Computed values

Compound  Space group  Functional  Reflectivity at 450 nm [%]  Reflectivity at 550 nm [%]  Reflectivity at 633 nm [%]  Reflectivity at 650 nm [%]
IrNTi₃  Imma, #74  r²SCAN  43  44  49  50
AgH₂LiPd₂  Cmmm, #65  r²SCAN  45  45  41  40
Sc4Ni5Zn  P4/mmm  r²SCAN  40  39  45  46
B₄IrLa₂Ru₄  Fmmm, #69  r²SCAN  45  44  44  44
Ge₄Ir₃La₂Zr  P-4m2, #115  r²SCAN  47  44  44  45
Ga₄Ir₃PtSr₂  P-4m2, #115  r²SCAN  53  59  59  59
CPtSc₃  Imma, #74  r²SCAN  41  44  39  38
ILa₅Sn₃  P6₃/mcm, #193  r²SCAN  43  46  44  43
Ca3Mg  Pm-3m  r²SCAN  61  78  79  78
Ga₅Ir₆Sc  Immm, #71  r²SCAN  44  44  48  48
Chevrel-phase LuMo₆Se₈  -  r²SCAN  43  44  46  44
Fe₄HfSb  F-43m, #216  r²SCAN  55  60  56  57
Mo₁₄NbZr  Cmmm, #65  r²SCAN  59  60  61  62
PdSbSi  P2₁/c, #14  r²SCAN  61  59  58  58
Pd₅Pt₆Ta  Immm, #71  r²SCAN  64  66  69  69
Rh2FeGa  P4/mmm  r²SCAN  58  57  58  59
AcCaGaZn  F-43m, #216  r²SCAN  71  65  61  60
MgNi2-type Mg₂Th  -  r²SCAN  75  76  74  74
W3Mo5  Pmm2  r²SCAN  59  58  58  58
MgZrIr4Zn2  P4/mmm  r²SCAN  48  57  48  47
Bi₂In₆Pt  P-62m, #189  r2SCAN+rVV10  72  75  73  72
CaCuGe₂Pt  I-4m2, #119  r²SCAN  39  39  49  50
Co₃Hf₂Ru  R-3m, #166  r²SCAN  62  61  60  60
IrMn₃Ti₄  Pmmm, #47  r²SCAN  52  52  54  54
Heusler LuPd2In  Fm-3m  r²SCAN  26  58  74  76
CCaGeY₂  P4/mmm, #123  r²SCAN  39  41  42  42
AlBa₂Sn₂  C2/m, #12  r²SCAN  42  45  43  42
LaMgScY  F-43m, #216  r²SCAN  59  55  59  58
Ca2NpIr3  R-3m  r²SCAN  52  52  50  51
TbMgNi  Cmcm  r²SCAN  60  63  65  65
NiRuTa₂  I4/mmm, #139  r²SCAN  58  60  60  59
BiPd₂Sr₂  C2/c, #15  r2SCAN+rVV10  41  44  45  45